Computed values

* initially bare anatase TiO2(101), after replacing 3.4 O per nm² by S, reaction O(surface) + 1/2 S2(g) → S(surface) + 1/2 O2(g), 1.16 nm² cell: rev-vdW-DF2//r2SCAN+rVV10 (remark: not checked against measurements) mean reaction energy (from zero up to this coverage) 1.88 eV
* initially bare β-Si3N4(10-10) after 6.0 substitutions per nm², each of 3 O for 2 N, reaction 2 N(surface) + 3 H2O(g) → 3 O(surface) + 2 NH3(g), 1.32 nm² cell: rev-vdW-DF2//r2SCAN+rVV10 (remark: not checked against measurements; the slab may be too thin) mean reaction energy (from zero up to this coverage) -5.06 eV, mean reaction energy (from 4.5 per nm² up to this coverage) -1.84 eV
* initially unpassivated InP(110) with chlorine adsorbed to an areal density of 10.9 atoms/nm², reaction HCl(g) → Cl(surface) + 1/2 H2(g), 1.47 nm² cell: rev-vdW-DF2//r2SCAN+rVV10 (remark: r2SCAN+rVV10 missed its lab check on metals; a rebuilt layer, which a real surface needn't reach) mean reaction energy (from zero up to this coverage) -0.72 eV
* clean (10-10) surface of AlN following HCl adsorption to a coverage of 4.3 molecules/nm², reaction HCl(g) → HCl(surface, split or whole), 0.93 nm² cell: rev-vdW-DF2//r2SCAN+rVV10 (remark: not checked against measurements) mean reaction energy (from zero up to this coverage) -3.32 eV, mean reaction energy (from 3.2 per nm² up to this coverage) -3.40 eV
* initially unpassivated NiAl(110) with bromine adsorbed to an areal density of 1.1 atoms/nm², reaction 1/2 Br2(g) → Br(surface), 0.92 nm² cell: r2SCAN+rVV10 (remark: this method missed its lab check) mean reaction energy (from zero up to this coverage) -1.92 eV
* clean Cu(111) surface after uptake of 13.7 I atoms/nm², reaction I(g) → I(surface), 0.66 nm² cell: rev-vdW-DF2//r2SCAN+rVV10 (remark: r2SCAN+rVV10 missed its lab check; a rebuilt layer, which a real surface needn't reach; r2SCAN+rVV10's magnetism here may be an artefact) mean reaction energy (from zero up to this coverage) -2.06 eV
* chlorine-exchanged hydroxylated α-Al2O3(0001) (15.3 bridging OH nm⁻², 5.1 nm⁻² of them replaced by Cl), reaction OH(surface) + 1/2 Cl2(g) → Cl(surface) + 1/2 O2(g) + 1/2 H2(g), 1.37 nm² cell: rev-vdW-DF2//r2SCAN+rVV10 (remark: not checked against measurements; a rebuilt layer, which a real surface needn't reach) mean reaction energy (from zero up to this coverage) 1.83 eV
* Si(111) terminated with 1 ML Cl (one per top Si atom) and carrying an extra 6.9 Cl/nm², reaction Cl(g) → Cl(surface), 1.15 nm² cell: rev-vdW-DF2//r2SCAN+rVV10 (remark: r2SCAN+rVV10 missed its lab check on metals; a rebuilt layer, which a real surface needn't reach) mean reaction energy (from zero up to this coverage) -2.56 eV
* initially unpassivated, dimerized diamond (100) in the symmetric (2×1) structure, after adsorbing 7.9 oxygen atoms per nm², reaction O(g) → O(surface), 1.01 nm² cell: rev-vdW-DF2//r2SCAN+rVV10 (remark: r2SCAN+rVV10 missed its lab check on metals; a rebuilt layer, which a real surface needn't reach; r2SCAN+rVV10's magnetism here may be an artefact) mean reaction energy (from zero up to this coverage) -5.90 eV
* hydroxylated monoclinic HfO2(001), with 7.6 bridging OH per nm², after replacing 5.7 OH per nm² by Cl, reaction OH(surface) + 1/2 Cl2(g) → Cl(surface) + 1/2 O2(g) + 1/2 H2(g), 1.05 nm² cell: rev-vdW-DF2//r2SCAN+rVV10 (remark: not checked against measurements) mean reaction energy (from zero up to this coverage) 1.64 eV
* rearranged form of α-cristobalite SiO2(101) with NH2, after replacing 3.7 NH2 per nm² by Cl, reaction NH2(surface) + HCl(g) → Cl(surface) + NH3(g), 1.63 nm² cell: rev-vdW-DF2//r2SCAN+rVV10 (remark: not checked against measurements; the surface is metastable, as it has a lower form) mean reaction energy (from zero up to this coverage) -0.26 eV, mean reaction energy (from 2.5 per nm² up to this coverage) -0.23 eV
* wurtzite ZnO(0001), hydroxylated at 5.6 bridging OH per nm², with Br substituted for 5.5 OH per nm², reaction OH(surface) + 1/2 Br2(g) → Br(surface) + 1/2 O2(g) + 1/2 H2(g), 1.08 nm² cell: HSE06//r2SCAN+rVV10 (remark: not checked against measurements; the polar slab has an unscreened field) mean reaction energy (from zero up to this coverage) 0.95 eV
* hydroxylated bixbyite In2O3(111) with a bridging OH coverage of 3.4 per nm², in which 2.3 OH per nm² have been replaced by F, reaction OH(surface) + 1/2 F2(g) → F(surface) + 1/2 O2(g) + 1/2 H2(g), 1.78 nm² cell: HSE06//r2SCAN+rVV10 (remark: not checked against measurements) mean reaction energy (from zero up to this coverage) -0.68 eV
* OH-terminated a-InGaZnO4 (rearranged) after substitution of F for 1.7 OH per nm², reaction OH(surface) + HF(g) → F(surface) + H2O(g), 1.16 nm² cell: r2SCAN+rVV10 (remark: not checked against measurements; one patch of a glass that a learned potential made) mean reaction energy (from zero up to this coverage) -0.34 eV, mean reaction energy (from 0.9 per nm² up to this coverage) -0.31 eV
* initially bare Pt(111), after adsorbing 1.2 Br per nm², reaction HBr(g) → Br(surface) + 1/2 H2(g), 0.80 nm² cell: RPBE//r2SCAN+rVV10 (remark: r2SCAN+rVV10 missed its lab check; r2SCAN+rVV10's magnetism here may be an artefact) mean reaction energy (from zero up to this coverage) -0.48 eV
* hydroxylated rutile SnO2(110), with 4.7 terminal OH and 4.7 bridging OH per nm², after adsorbing 4.7 HCl per nm², reaction HCl(g) → HCl(surface, split or whole), 1.29 nm² cell: HSE06//r2SCAN+rVV10 (remark: not checked against measurements; sensitive to the slab's thickness) mean reaction energy (from zero up to this coverage) -0.90 eV, mean reaction energy (from 3.1 per nm² up to this coverage) -0.86 eV
* clean monoclinic ZrO2(-111) surface after O-to-S exchange at 3.0 sites per nm², reaction O(surface) + H2S(g) → S(surface) + H2O(g), 1.33 nm² cell: HSE06//r2SCAN+rVV10 (remark: not checked against measurements) mean reaction energy (from zero up to this coverage) -0.23 eV, mean reaction energy (from 1.5 per nm² up to this coverage) 0.02 eV
* initially unpassivated RuAl(110) with chlorine adsorbed to an areal density of 4.0 atoms/nm², reaction HCl(g) → Cl(surface) + 1/2 H2(g), 1.00 nm² cell: RPBE//r2SCAN+rVV10 (remark: r2SCAN+rVV10 missed its lab check; r2SCAN+rVV10's magnetism here may be an artefact) mean reaction energy (from zero up to this coverage) -0.90 eV
* clean W(110) surface after uptake of 10.6 Cl atoms/nm², reaction HCl(g) → Cl(surface) + 1/2 H2(g), 0.85 nm² cell: RPBE//r2SCAN+rVV10 (remark: r2SCAN+rVV10 missed its lab check) mean reaction energy (from zero up to this coverage) -0.95 eV
* Si0.5Ge0.5(100)-(2×1), initially with one H on each dimer atom, in which 1.6 H per nm² have been swapped for F, reaction H(surface) + HF(g) → F(surface) + H2(g), 1.23 nm² cell: rev-vdW-DF2//r2SCAN+rVV10 (remark: r2SCAN+rVV10 missed its lab check on metals; one random arrangement of the alloy) mean reaction energy (from zero up to this coverage) -1.00 eV, mean reaction energy (from 0.8 per nm² up to this coverage) -1.01 eV
* clean Mo(110) surface after uptake of 3.6 S atoms/nm², reaction 1/2 S2(g) → S(surface), 0.84 nm² cell: rev-vdW-DF2//r2SCAN+rVV10 (remark: r2SCAN+rVV10 missed its lab check) mean reaction energy (from zero up to this coverage) -3.89 eV, mean reaction energy (from 1.2 per nm² up to this coverage) -3.96 eV
* initially unpassivated TiN(100) with chlorine adsorbed to an areal density of 16.8 atoms/nm², reaction HCl(g) → Cl(surface) + 1/2 H2(g), 0.71 nm² cell: RPBE//r2SCAN+rVV10 (remark: not checked against measurements; a rebuilt layer, which a real surface needn't reach; the slab may be too thin) mean reaction energy (from zero up to this coverage) -0.36 eV
* F-substituted β-Ga2O3(010) (rearranged, initially clean, 7.3 O replaced per nm², 2 F per replaced O), reaction O(surface) + 2 HF(g) → 2 F(surface) + H2O(g), 1.37 nm² cell: RPBE//r2SCAN+rVV10 (remark: not checked against measurements; a rebuilt layer, which a real surface needn't reach) mean reaction energy (from zero up to this coverage) -1.26 eV, mean reaction energy (from 5.1 per nm² up to this coverage) -1.10 eV
* clean Al(111) surface after uptake of 4.8 I atoms/nm², reaction HI(g) → I(surface) + 1/2 H2(g), 0.83 nm² cell: RPBE//r2SCAN+rVV10 (remark: r2SCAN+rVV10 missed its lab check) mean reaction energy (from zero up to this coverage) -0.93 eV